Computed values

MACE-MPA-0 (machine-learned potential) predicts that Ga$_{3}$NAs$_{2}$ in #156 ((10$\bar{1}$0)-plane biaxial strain: -1.2%) has a lowest zone-center optical phonon frequency (negative if imaginary) of 54.53 1/cm.
DFT-PBEsol gives RbBaSrO6Br in R3m (on the lattice of RbBaSrO6I) (remark: doubtful) a total (electronic + ionic) dielectric constant of 14.